a-InGaZnO$_4$ with an OH site density of 6.9 sites/nm², reaction BuSH → SBu* + H* (by S-H scission; BuSH = butanethiol), supercell area 1.16 nm², p$_{gas}$ = 10 Pa
functional: transition-state theory on optB88-vdW//r2SCAN+rVV10
remark: r2SCAN+rVV10 missed its lab check on sticking probabilities; a lower path may exist; one patch of a glass that a learned potential made; the product can fall back, so it assumes a further step that takes 1 s; the slab has a lower form; with estimated vibrations
log10 of the net rate per site in s⁻¹, ignoring competing reactions (150 °C): 4.4
log10 of the net rate per site in s⁻¹, ignoring competing reactions (250 °C): 3.6
log10 of the net rate per site in s⁻¹, ignoring competing reactions (350 °C): 1.0
log10 of the net rate per site in s⁻¹, ignoring competing reactions (450 °C): -1.1

amorphous ternary oxide containing indium and zinc in a mole ratio of 5 to 1, In atom (neighbours O at 2.10, 2.12, 2.19, 2.19 and 2.29 Å; nearest metal Zn at 3.01 Å; 3.67 Å from the defect) at an O vacancy (charge +1; the missing O was bonded to 4 In; nearest metals In at 1.9 Å, In at 2.1 Å, In at 2.4 Å, In at 2.9 Å and In at 3.7 Å)
functional: r2SCAN
remark: a learned potential made the glass; it may ionize in a larger cell; this form is never the stable one in HSE06
net s spin on the atom (in its PAW sphere): 0.002 electrons
net p spin on the atom (in its PAW sphere): 0.000 electrons
net d spin on the atom (in its PAW sphere): 0.000 electrons

pair of neutral Fe and Ag atoms in vacuum, lowest-energy electronic solution found
functional: scalar-relativistic r2SCAN
energy of the next electron configuration found above the lowest (0.3 Å apart): 0.62 eV
energy of the next electron configuration found above the lowest (0.45 Å apart): 0.98 eV
energy of the next electron configuration found above the lowest (0.5 Å apart): 0.37 eV
energy of the next electron configuration found above the lowest (0.6 Å apart): 0.53 eV
energy of the next electron configuration found above the lowest (0.7 Å apart): 0.42 eV
energy of the next electron configuration found above the lowest (0.8 Å apart): 0.40 eV

hydroxylated m-HfO$_2$($\bar{1}$11) with terminal and bridging OH coverages of 2.3 and 2.3 nm⁻², C atom (in C2H5Zn; bonded to 3 H and C) of the adsorbed product of the step O-H* + ZnEt2 → O-ZnEt* + C2H6, adsorbed at an areal density of 0.76/nm²
functional: PBEsol ΔSCF on r2SCAN+rVV10 geometries
remark: its lab check passed, but had no case like this; the product may have lower forms
core-level C 1s binding energy (from the vacuum level of the adsorbate-free surface, calibrated to one measured line): 289.44 eV

dissociative ionization of gaseous MoO$_2$ClBr into MoO$_2$Cl + Br⁺ + 2 e⁻ by electron impact
functional: CCSD(T)//ωB97X-D3(BJ)
remark: not checked against measurements; some of this molecule's thresholds have a large triples correction
thermochemical threshold energy at 0 K: 15.24 eV

Mo(110) with 3.6 F/nm² on the terrace, etch step *MoF2 + *F → MoF3(g) (the Mo is an adatom, and takes F from the terrace), 1.12 nm² slab cell
functional: rev-vdW-DF2//r2SCAN+rVV10
remark: not checked against measurements; the open-shell product is less sure
overall barrier (largest rise from any state to a later one, desorption included): 4.84 eV

the reaction Co(EtCp)2* → Co(cyclo[C(CHCH3)CHCHCHCH])(EtCp)* + H* on Co(0001)
functional: RPBE//rev-vdW-DF2
remark: this method puts whole depositions too far uphill
reaction energy (each species adsorbed separately): 1.00 eV

clean amorphous Al$_2$O$_3$ surface, ligand transfer O* + SO2Cl2 → O-SO2Cl* + Cl*, which hands Cl to a top Al atom (originally bonded to 3 O), 1.11 nm² slab cell
functional: RPBE//r2SCAN+rVV10
remark: not checked against measurements; a higher saddle may lie on the way; one patch of a glass that a learned potential made
activation barrier (from the adsorbed state): 0.32 eV
transition-state energy (relative to the separated reactants): 0.51 eV
reverse barrier: 2.14 eV
overall barrier (largest rise from any state to a later one): 0.51 eV

gaseous RuCpH, name: (cyclopentadienyl)hydridoruthenium
functional: ωB97X-D3(BJ)
shortest Ru-C distance (center to ligand): 2.075 Å
longest Ru-C distance (center to ligand): 2.215 Å
Ru-H distance (center to ligand): 1.663 Å
Cp-Ru-H angle: 132 degrees

tetragonal (P42/nmc) Hf$_{0.5}$Zr$_{0.5}$O$_2$ co-doped with 6.25 at.% Al and 6.25 at.% Ta (cation basis), coherent with the (001) plane of the polar phase at -2% biaxial strain, in its own most stable orientation, one SQS supercell (Hf$_{14}$Zr$_{14}$Al$_2$Ta$_2$O$_{64}$)
functional: PBEsol
remark: the same calculation in r2SCAN+rVV10 missed its lab check; the tetragonal cell is distorted, and is tetragonal only on average
mean static permittivity (at fixed strain): 28.7
static permittivity normal to the film (at fixed strain, with its fourfold axis along the film's normal): 18.4
lowest principal static permittivity (at fixed strain): 18.4
middle principal static permittivity (at fixed strain): 29.7
highest principal static permittivity (at fixed strain): 38.0

rutile TiO$_2$, (100) film at +3% biaxial strain, space group Pnn2
functional: DD-PBE0 on r2SCAN+rVV10 geometries
remark: not checked against measurements
theoretical band gap: 3.14 eV

[Ti(C$_6$H$_5$O)(OH)$_3$(H$_2$O)]⁰(aq), distorted trigonal bipyramidal, singlet, ligand bound by 1 phenolic O; ligand, in any protonation state: phenolate
functional: ωB97M-V/SMD//B3LYP-D4 with no outer waters
HOMO energy: -8.523 eV
LUMO energy (may be a diffuse state): 0.481 eV
continuum solvation energy: -93.5 kJ/mol
dipole moment: 5.14 D

Ba-substituted perovskite SrZrO$_3$ (2 Ba on Sr sites per 8 formula units), 1 SQS cell, unstressed, sp. gr. P21/m, a$_{pc}$ ≤ b$_{pc}$ ≤ c$_{pc}$
functional: PBEsol
remark: the same calculation in PBEsol on the r2SCAN+rVV10 structure missed its lab check
optical permittivity along a: 4.72
optical permittivity along b: 4.74
optical permittivity along c: 4.77

unsupported (101) nanosheet comprising 6 cationic layers of t-ZrO$_2$ (P42/nmc), indices referred to a 3.6 × 3.6 × 5.2 Å cell, clean surfaces, 2 La substituting for Zr and 1 O vacancy per 45 Å² surface cell, dopants in the second cation layer from the surface
functional: one-shot HSE06 on r2SCAN+rVV10 orbitals and geometries
remark: not checked against measurements; the doped film is only metastable; the k-mesh can miss a band edge
ionisation energy (face near the dopants): 6.65 eV
ionisation energy (far face): 7.89 eV
electron affinity (face near the dopants): 1.70 eV
electron affinity (far face): 2.94 eV
theoretical band gap (counting any surface states): 4.95 eV

slab of Si(110) whose top-layer atoms are each capped with one H, etch step (*Si)(*SiH)2Si(OH) + H2O(g) + NH3(g) → (*Si)(*SiH)Si(OH)2 + *SiH2 + NH3(g) (H2O breaking the Si-Si chain bond, with NH3 as the proton's relay), A$_{cell}$ = 1.25 nm²
functional: r2SCAN+rVV10
Si-O distance at the transition state (a bond that the reaction forms): 1.74 Å
N-H distance at the transition state (a bond that the reaction forms): 1.01 Å
Si-H distance at the transition state (a bond that the reaction forms): 1.67 Å
O-H distance at the transition state (a bond that the reaction breaks): 2.06 Å
N-H distance at the transition state (a bond that the reaction breaks): 1.66 Å
Si-Si distance at the transition state (a bond that the reaction breaks): 2.68 Å

decomposition of adsorbed SiCl$_2$N(C(CH$_3$)(NCH(CH$_3$)$_2$))(CH(CH$_3$)$_2$) to adsorbed N,N'-diisopropylacetamidinate and adsorbed SiCl$_2$ on the silicon-terminated (111) surface of CoSi$_2$, iPr-amd: N,N'-diisopropylacetamidinate
functional: optB88-vdW//rev-vdW-DF2
remark: not checked against measurements
reaction energy (each species adsorbed separately): 0.19 eV